Task: estimate the AM05 result for VPt4 in No. 87 (remark: doubtful: it includes the strain energy of another functional's geometry).
Answer: formation energy -0.37 eV per atom

Q: What does TM give for ScPdSn in No. 189 (remark: doubtful: it includes the strain energy of another functional's geometry)?
A: The formation energy is -0.91 eV per atom.

Task: estimate the rVV10 result for SbSe2 in No. 12.
Answer: formation energy -0.20 eV per atom

Task: estimate the PBEsol result for GeSi5 in No. 11.
Answer: formation energy 0.01 eV per atom